Simulation summary

## La4Ag2O (I4/mmm)
DFT-r2SCAN results
density of states within about 0.4 eV of the Fermi level: 0.841 states/eV per atom

## V-phase Sc₂AlSi₂, point defect Bᵢ[0], 30-site supercell
DFT-r2SCAN results
density of states within about 0.4 eV of the Fermi level: 0.359 states/eV per atom

## Ba₂InReO₆ (#225), point defect Zn_In, site fraction 1/4
DFT-PBEsol results
density of states within about 0.4 eV of the Fermi level: 0.363 states/eV per atom
spin polarisation near the Fermi level: 77.96 %
net spin moment of the cell: 7 μB
largest spin moment on one atom: 0.885 μB

## V₅Al₂C₃ (#166), point defect Va_V[0] (site 3 of 3), 40-site supercell
rev-vdW-DF2 results
density of states within about 0.4 eV of the Fermi level: 0.478 states/eV per atom

## SrZr₂Pt₂ (#139), point defect v_Pt[0], 25-site supercell
OFR2 results
density of states within about 0.4 eV of the Fermi level: 0.726 states/eV per atom

## NiSiP₂ (#156), point defect Ge_Si, site fraction 1/9
DFT-HSE06 results
remark: doubtful: this method may have relaxed the cell to another structure than the given one
density of states within about 0.4 eV of the Fermi level: 0.196 states/eV per atom

## Mg₂NiAg (#123), point defect Au_Ag, site fraction 1/8
optB88-vdW results
density of states within about 0.4 eV of the Fermi level: 0.411 states/eV per atom

## YHfGe (#129), point defect Sc_Hf, site fraction 1/8
AM05 results
density of states within about 0.4 eV of the Fermi level: 0.835 states/eV per atom

## MoSiC2 (P1)
DFT-HSE06 results
density of states within about 0.4 eV of the Fermi level: 0.235 states/eV per atom

## ordered W₀.₇₅Mo₀.₂₅SeTe (#6), point defect Br_Te (site 3 of 4), dopant: Br, 12.5%
r2SCAN+rVV10 results
density of states within about 0.4 eV of the Fermi level: 0.257 states/eV per atom

## La4As3Se (P2/c), neutral As vacancy (site 1 of 3), 32-atom cell
DFT-r2SCAN results
density of states within about 0.4 eV of the Fermi level: 0.376 states/eV per atom

## HfZrMoZn (#216), point defect Hᵢ[0], 32-site supercell
DFT-r2SCAN results
density of states within about 0.4 eV of the Fermi level: 0.706 states/eV per atom

## Ta₃B₄ (#71)
HISS results
density of states within about 0.4 eV of the Fermi level: 0.215 states/eV per atom

## Fe6Al2B (P-62m), neutral N interstitial, 27-atom cell
vdW-DF2 results
density of states within about 0.4 eV of the Fermi level: 0.816 states/eV per atom
spin polarisation near the Fermi level: -30.12 %
net spin moment of the cell: 33.27 μB
largest spin moment on one atom: 2.121 μB

## YSc₂Rh₃ (#123), point defect Au_Rh (13-fold site), site fraction 1/12
HSEsol results
density of states within about 0.4 eV of the Fermi level: 0.327 states/eV per atom

## Ti₆CoSb₂ (#189)
DFT-r2SCAN results
density of states within about 0.4 eV of the Fermi level: 0.923 states/eV per atom